| Formula | System | Method | Remark | Result |
|---|---|---|---|---|
| Al(CH₃)₂F adsorbed on IrAl(110) exposing both Al and Ir atoms | - | detailed balance with unit sticking on rev-vdW-DF2 | this method missed its lab check on binding energies | log10 of the rate constant for desorption in s⁻¹ at 200 °C -2.3; log10 of the rate constant for desorption in s⁻¹ at 300 °C 1.3; log10 of the rate constant for desorption in s⁻¹ at 400 °C 3.8 |
| free-standing (011) slab of polar orthorhombic (Pca21) Hf₀.₅Zr₀.₅O₂ with 8 cation layers | polar axis c, Hf and Zr in alternate planes, with 1 × (O replaced by N on the positive face and H⁺ added on the negative face) per 37 Å² cell | r2SCAN+rVV10 | not checked against measurements; sensitive to the arrangement of H; the k-mesh can miss a band edge | IE (positive polar face) 5.95 eV; IE of the P⁻ face 5.68 eV; electron affinity of the positive polar surface 2.08 eV; electron affinity (negative polarization face) 1.81 eV; computed E_g (counting any surface states) 3.87 eV |
| gas-phase EI fragmentation SiH₂ClI + e⁻ → [SiH₂I]⁺ + Cl + 2e⁻ | - | ωB97M-V//ωB97X-D3(BJ) | not checked against measurements | thermodynamic energy threshold E_thr at 0 K 12.21 eV |
| 5-atom Ag cluster on the TiN(111) surface terminated with a monolayer of NH substituting for the next N layer | unreacted with the surface | GGA-PBEsol | the same calculation in r2SCAN+rVV10 missed its lab check; a larger cell may hold a lower, longer shape; an idealized termination | energy of the heaped or upright form less the flat-lying form -0.16 eV |